Compound	Case	Method	Remark	Result
gaseous CF3NO	name: trifluoronitrosomethane	ωB97M-V//ωB97X-D3(BJ)	-	contribution of nitrogen 2p atomic orbitals to the molecular orbital holding the excess electron in the relaxed anion 45 %; contribution of oxygen 2p atomic orbitals to the molecular orbital holding the excess electron in the relaxed anion 44 %; contribution of fluorine 2p atomic orbitals to the molecular orbital holding the excess electron in the relaxed anion 5 %; excess-electron orbital RMS radius (optimised anion) 1.3 Å
gaseous NMe2	name: dimethylaminyl radical	ωB97M-V//ωB97X-D3(BJ)	-	contribution of nitrogen 2p atomic orbitals to the molecular orbital holding the excess electron in the relaxed anion 74 %; contribution of hydrogen 1s atomic orbitals to the molecular orbital holding the excess electron in the relaxed anion 22 %; excess-electron orbital RMS radius (optimised anion) 1.6 Å
gaseous Ge(NH2)3	name: triamidogermanium	ωB97M-V//ωB97X-D3(BJ)	-	contribution of nitrogen 2p atomic orbitals to the molecular orbital holding the excess electron in the relaxed anion 38 %; contribution of germanium 4p atomic orbitals to the molecular orbital holding the excess electron in the relaxed anion 33 %; contribution of germanium 4s atomic orbitals to the molecular orbital holding the excess electron in the relaxed anion 20 %; contribution of hydrogen 1s atomic orbitals to the molecular orbital holding the excess electron in the relaxed anion 4 %; added-electron orbital character not attributable to occupied free-atom shells (geometry-optimized anion) 5 %; excess-electron orbital RMS radius (optimised anion) 2.1 Å
gaseous HN3	name: hydrazoic acid	ωB97M-V//ωB97X-D3(BJ)	the ion is at best metastable	contribution of nitrogen 2p atomic orbitals to the molecular orbital holding the excess electron in the relaxed anion 86 %; contribution of nitrogen 2s atomic orbitals to the molecular orbital holding the excess electron in the relaxed anion 6 %; added-electron orbital character not attributable to occupied free-atom shells (geometry-optimized anion) 8 %; excess-electron orbital RMS radius (optimised anion) 1.6 Å
gaseous NiPr	name: isopropylnitrene	ωB97M-V//ωB97X-D3(BJ)	-	contribution of nitrogen 2p atomic orbitals to the molecular orbital holding the excess electron in the relaxed anion 80 %; contribution of hydrogen 1s atomic orbitals to the molecular orbital holding the excess electron in the relaxed anion 10 %; added-electron orbital character not attributable to occupied free-atom shells (geometry-optimized anion) 5 %; excess-electron orbital RMS radius (optimised anion) 1.7 Å
gaseous Ru(CO)2(N2)	name: dicarbonyl(dinitrogen)ruthenium	ωB97M-V//ωB97X-D3(BJ)	-	contribution of nitrogen 2p atomic orbitals to the molecular orbital holding the excess electron in the relaxed anion 26 %; contribution of ruthenium 4d atomic orbitals to the molecular orbital holding the excess electron in the relaxed anion 25 %; contribution of carbon 2p atomic orbitals to the molecular orbital holding the excess electron in the relaxed anion 15 %; contribution of carbon 2s atomic orbitals to the molecular orbital holding the excess electron in the relaxed anion 9 %; contribution of ruthenium 5s atomic orbitals to the molecular orbital holding the excess electron in the relaxed anion 7 %; contribution of oxygen 2p atomic orbitals to the molecular orbital holding the excess electron in the relaxed anion 6 %
gaseous W(CO)3(N2)	name: tricarbonyl(dinitrogen)tungsten	ωB97M-V//ωB97X-D3(BJ)	-	contribution of nitrogen 2p atomic orbitals to the molecular orbital holding the excess electron in the relaxed anion 58 %; contribution of tungsten 5d atomic orbitals to the molecular orbital holding the excess electron in the relaxed anion 15 %; contribution of carbon 2p atomic orbitals to the molecular orbital holding the excess electron in the relaxed anion 9 %; added-electron orbital character not attributable to occupied free-atom shells (geometry-optimized anion) 8 %; excess-electron orbital RMS radius (optimised anion) 2.0 Å
gaseous Sn(NHMe)4	name: tetrakis(methylamido)tin	ωB97M-V//ωB97X-D3(BJ)	-	contribution of nitrogen 2p atomic orbitals to the molecular orbital holding the excess electron in the relaxed anion 34 %; contribution of tin 5p atomic orbitals to the molecular orbital holding the excess electron in the relaxed anion 30 %; contribution of tin 5s atomic orbitals to the molecular orbital holding the excess electron in the relaxed anion 20 %; added-electron orbital character not attributable to occupied free-atom shells (geometry-optimized anion) 5 %; excess-electron orbital RMS radius (optimised anion) 2.2 Å
gaseous Cu(acac)(NCMe)	name: (acetonitrile)(acetylacetonato)copper	ωB97M-V//ωB97X-D3(BJ)	the ion is at best metastable	contribution of nitrogen 2p atomic orbitals to the molecular orbital holding the excess electron in the relaxed anion 36 %; contribution of carbon 2p atomic orbitals to the molecular orbital holding the excess electron in the relaxed anion 28 %; contribution of carbon 2s atomic orbitals to the molecular orbital holding the excess electron in the relaxed anion 12 %; contribution of hydrogen 1s atomic orbitals to the molecular orbital holding the excess electron in the relaxed anion 5 %; added-electron orbital character not attributable to occupied free-atom shells (geometry-optimized anion) 12 %; excess-electron orbital RMS radius (optimised anion) 2.1 Å
gaseous Cu(NMe2)2	name: bis(dimethylamido)copper	ωB97M-V//ωB97X-D3(BJ)	-	contribution of nitrogen 2p atomic orbitals to the molecular orbital holding the excess electron in the relaxed anion 60 %; contribution of copper 3d atomic orbitals to the molecular orbital holding the excess electron in the relaxed anion 22 %; contribution of hydrogen 1s atomic orbitals to the molecular orbital holding the excess electron in the relaxed anion 15 %; excess-electron orbital RMS radius (optimised anion) 1.7 Å
gaseous SnCl2(NEt2)	name: dichloro(diethylamido)tin	ωB97M-V//ωB97X-D3(BJ)	-	contribution of nitrogen 2p atomic orbitals to the molecular orbital holding the excess electron in the relaxed anion 72 %; contribution of hydrogen 1s atomic orbitals to the molecular orbital holding the excess electron in the relaxed anion 11 %; contribution of carbon 2p atomic orbitals to the molecular orbital holding the excess electron in the relaxed anion 6 %; contribution of chlorine 3p atomic orbitals to the molecular orbital holding the excess electron in the relaxed anion 5 %; excess-electron orbital RMS radius (optimised anion) 1.6 Å
gaseous BN	name: boron mononitride	ωB97M-V//ωB97X-D3(BJ)	-	contribution of nitrogen 2p atomic orbitals to the molecular orbital holding the excess electron in the relaxed anion 68 %; contribution of boron 2p atomic orbitals to the molecular orbital holding the excess electron in the relaxed anion 30 %; excess-electron orbital RMS radius (optimised anion) 1.2 Å